[PBE0-D3(BJ)] gaseous Al(iPr)Cl2: Al-C bond length (central atom to ligand) = 1.950 Å, Al-Cl bond length (central atom to ligand) = 2.093 Å, IAO atomic charge at the Al centre = 1.04 e, Q_Bader of the central Al = 2.32 e
[ωB97X-D3(BJ)] gaseous AlMe2(NHMe)⁻, doublet, anion of: dimethyl(methylamido)aluminium (remark: the ion is at best metastable): center-to-ligand Al-C separation = 2.001 Å, distance between the aluminum and nitrogen atoms = 1.848 Å, θ(C–Al–C) = 115 degrees, minimum bond angle θ(C–Al–N) = 109 degrees, widest C–Al–N angle = 111 degrees
[ωB97X-D3(BJ)] gaseous AlMe2(OH)⁻, doublet, anion of: hydroxodimethylaluminium (remark: the ion is at best metastable): center-to-ligand Al-C separation = 2.000 Å, distance between the aluminum and oxygen atoms = 1.774 Å, θ(C–Al–C) = 112 degrees, minimum bond angle θ(C–Al–O) = 109 degrees, widest C–Al–O angle = 113 degrees
[ωB97X-D3(BJ)] gaseous Al(iBu)3⁻, doublet, anion of: triisobutylaluminium (TIBA) (remark: the ion is at best metastable): center-to-ligand Al-C separation = 2.033 Å, smallest C–Al–C bond angle = 106 degrees, θ_max(C–Al–C) = 112 degrees
[ωB97X-D3(BJ)] gaseous AlMe2, name: dimethylaluminium: center-to-ligand Al-C separation = 1.971 Å, θ(C–Al–C) = 117 degrees
[ωB97X-D3(BJ)] product complex of the gas-phase ligand exchange Al(CH3CH(CH3)O)(CH3)2 + Zn(C2H5)2 → Al(CH3CH(CH3)O)(C2H5)(CH3) + Zn(C2H5)(CH3), multiplicity = 1: d(Al–C) for the bond broken by the reaction = 2.15 Å, Mayer bond index of the Al-C bond that the reaction cleaves = 0.57, d(Zn–C) for the bond broken by the reaction = 3.55 Å, Mayer bond index of the Zn-C bond that the reaction cleaves = 0.00, r_Al–C (bond formed during the reaction) = 1.97 Å, Mayer bond order of the new Al–C bond made by the reaction = 1.02
[ωB97X-D3(BJ)] gaseous Al(CH2tBu)Cl2⁺, doublet, cation of: dichloro(neopentyl)aluminium: center-to-ligand Al-C separation = 2.142 Å, center-to-ligand Al-Cl separation = 2.045 Å, minimum bond angle θ(C–Al–Cl) = 109 degrees, widest C–Al–Cl angle = 112 degrees, θ(Cl–Al–Cl) = 132 degrees
[ωB97X-D3(BJ)] the reactant complex of the gas-phase ligand exchange NiCp2 + Al(CH3)3 → Ni(CH3)Cp + Al(CH3)2Cp, triplet: r_Al–C (bond formed during the reaction) = 3.32 Å, Mayer bond order of the new Al–C bond made by the reaction = 0.08
[PBE0-D3(BJ)] gaseous Al(tBu)Cl2: Al-C bond length (central atom to ligand) = 1.959 Å, Al-Cl bond length (central atom to ligand) = 2.093 Å, IAO atomic charge at the Al centre = 1.02 e, Q_Bader of the central Al = 2.32 e
[ωB97X-D3(BJ)] transition state for gas-phase ligand exchange between Rh(CH2CHCH2)3 and Al(C2H5)3 to give Rh(CH2CHCH2)2(C2H5) and Al(CH2CHCH2)(C2H5)2, step 1 of the 2-step singlet mechanism: r_Al–C (bond formed during the reaction) = 2.10 Å, Mayer bond order of the new Al–C bond made by the reaction = 0.84
[PBE0-D3(BJ)] gaseous Al(CH3)ClF: Al-C bond length (central atom to ligand) = 1.925 Å, Al-Cl bond length (central atom to ligand) = 2.088 Å, Al-F bond length (central atom to ligand) = 1.645 Å, IAO atomic charge at the Al centre = 1.34 e, Bader partial charge on the central aluminum atom = 2.40 e
[PBE0-D3(BJ)] gaseous [AlMe2F]2: Al-C bond length (central atom to ligand) = 1.940 Å, Al-F bond length (central atom to ligand) = 1.836 Å, IAO atomic charge at the Al centre = 1.32 e, Q_Bader of the central Al = 2.42 e, central atom–central atom distance = 2.803 Å
[ωB97X-D3(BJ)] intermediate in the gas-phase ligand-exchange reaction Al(CH3)2Cl + Al(C2H5)3 → Al(C2H5)(CH3)Cl + Al(C2H5)2(CH3), singlet, both breaking and forming bonds present: Al-C distance (shorter bond that the reaction breaks) = 2.09 Å, Al-C Mayer bond order (shorter bond that the reaction breaks) = 0.61, Al-C distance (longer bond that the reaction breaks) = 2.16 Å, Al-C Mayer bond order (longer bond that the reaction breaks) = 0.53, internuclear distance R(Al–C) for the shorter bond formed on going from reactants to products = 2.10 Å, Mayer bond order (MBO) of the shorter Al–C bond made in the reaction = 0.59
[ωB97X-D3(BJ)] transition state of the gas-phase reaction Al(CH3)3 + cyclo[NHSiH2NHSiH2] → Al(cyclo[NSiH2NHSiH2])(CH3)2 + CH4, singlet path; second reactant: a molecular model of a silazane ring of two Si; surface modeled: silicon nitride: breaking Al–C bond length = 2.14 Å, Al-C Mayer bond order (breaking bond) = 0.65, breaking H–N bond length = 1.28 Å, H-N Mayer bond order (breaking bond) = 0.39, distance between the Al and N atoms of the bond being made = 1.93 Å, Mayer bond order of the incipient Al···N bond = 0.59
[PBE0-D3(BJ)] gaseous Al(iBu)Cl2: Al-C bond length (central atom to ligand) = 1.938 Å, Al-Cl bond length (central atom to ligand) = 2.092 Å, IAO atomic charge at the Al centre = 1.05 e, Q_Bader of the central Al = 2.33 e
[ωB97X-D3(BJ)] gaseous AlEt2, name: diethylaluminium: center-to-ligand Al-C separation = 1.976 Å, θ(C–Al–C) = 116 degrees